MoSe2, sheet, +1% biaxial strain in its plane; LAK; electron affinity (EA) 4.23 eV
MoSeTe, sheet; DFT (PBE) (remark: doubtful); electron affinity (EA) 4.01 eV
ZnMgSn6O8, sheet, +4% biaxial strain in its plane; HSE06 hybrid DFT (remark: doubtful); electron affinity (EA) 2.00 eV
GeBiSbTe4, sheet; DFT (PBE) (remark: doubtful); electron affinity (EA) 4.67 eV
SnZrS2Se2, sheet; HSE06 hybrid DFT; electron affinity (EA) 6.28 eV
PbSnSeTe, sheet; DFT (PBE) (remark: doubtful); electron affinity (EA) 3.59 eV
GaSe, sheet; HSE06@PBE; electron affinity (EA) 3.45 eV
In3Se2S, sheet; HSE06@PBE (remark: doubtful); electron affinity (EA) 4.26 eV
GeTe, sheet, -3% biaxial strain in its plane; RPBE; electron affinity (EA) 3.34 eV
WSeTe, sheet, -2.4% biaxial strain in its plane; r2SCAN+rVV10; electron affinity (EA) 3.46 eV
Sb2S3, sheet, -2% biaxial strain in its plane; PW91; electron affinity (EA) 4.72 eV
ordered GaTe0.5Se0.5, sheet; HSE06 hybrid DFT (remark: doubtful); electron affinity (EA) 3.67 eV
BiOBr, sheet; DFT (PBEsol); electron affinity (EA) 4.81 eV
ordered W0.5Mo0.5S2, sheet; DFT-LDA; electron affinity (EA) 4.19 eV
GeP, sheet, -2.4% biaxial strain in its plane; HSE06@PBE; electron affinity (EA) 3.51 eV
MoTe2, sheet; LAK; electron affinity (EA) 3.81 eV
PtSSe, sheet, +1.5% biaxial strain in its plane; BLYP; electron affinity (EA) 4.26 eV
Hf3S5Se, sheet, +1.5% biaxial strain in its plane; HSE06 hybrid DFT; electron affinity (EA) 4.77 eV
SnO, sheet, +1.6% uniaxial strain in its plane, at right angles to a shortest lattice vector; RPBE; electron affinity (EA) 2.29 eV
BiCl3, sheet, -0.8% uniaxial strain in its plane, at right angles to a shortest lattice vector; r2SCAN+SOC; electron affinity (EA) 5.04 eV
ordered WSe1.5Te0.5, sheet; HSE06 hybrid DFT (remark: doubtful); electron affinity (EA) 3.26 eV
MoWSe3Te, sheet, +0.75% uniaxial strain along a shortest lattice vector; rev-vdW-DF2 (remark: doubtful); electron affinity (EA) 4.16 eV
PtS2, sheet; DFT (PBEsol); electron affinity (EA) 4.54 eV
YCl3, sheet, -1.5% biaxial strain in its plane; HSE06@PBE; electron affinity (EA) 2.72 eV